Simulation summary

WC-type MoP, (11$\bar{2}$0) surface, 8.0 Å slab | r²SCAN | average DOS within approximately ±0.2 eV of the Fermi level 0.886 states/eV per atom
tetragonal WSi$_2$ [No. 139], (001) surface, 15.7 Å slab | GGA-PBEsol | average DOS within approximately ±0.2 eV of the Fermi level 0.385 states/eV per atom
hexagonal CoCu [No. 187], (11$\bar{2}$0) surface, 6.1 Å slab | GGA-PBEsol | average DOS within approximately ±0.2 eV of the Fermi level 1.137 states/eV per atom | spin polarisation near the Fermi level -71.90 % | largest atomic spin magnetic moment 1.811 μ_B
trigonal Ti$_2$C [No. 166], (11$\bar{2}$0) surface, 6.1 Å slab | GGA-PBE | average DOS within approximately ±0.2 eV of the Fermi level 1.229 states/eV per atom
Ga-I, (010) surface, 11.5 Å slab | GGA-PBE | average DOS within approximately ±0.2 eV of the Fermi level 0.568 states/eV per atom
tetragonal Hf$_2$Au [No. 139] | r²SCAN | average DOS within approximately ±0.2 eV of the Fermi level 0.310 states/eV per atom | average v$_F$ 5.468 10⁵ m/s
WMoO4 [Cmmm] | GGA-PBE | average DOS within approximately ±0.2 eV of the Fermi level 0.328 states/eV per atom
hexagonal HfZr [No. 187], (11$\bar{2}$0) surface, 6.4 Å slab | GGA-PBEsol (remark: doubtful) | average DOS within approximately ±0.2 eV of the Fermi level 1.128 states/eV per atom
NiCuAl2 [Cm], (010) surface, 8.7 Å film | BLYP | average DOS within approximately ±0.2 eV of the Fermi level 0.402 states/eV per atom
orthorhombic NbWB$_2$ [No. 38], (010) surface, 6.4 Å slab | GGA-PBE | average DOS within approximately ±0.2 eV of the Fermi level 0.479 states/eV per atom
cubic YSn$_3$ | DFT-LDA (remark: doubtful) | average DOS within approximately ±0.2 eV of the Fermi level 0.458 states/eV per atom | average v$_F$ 7.683 10⁵ m/s
InGaNSb [P3m1], (11-20) surface, 5.8 Å film | GGA-PBE (remark: doubtful) | average DOS within approximately ±0.2 eV of the Fermi level 0.072 states/eV per atom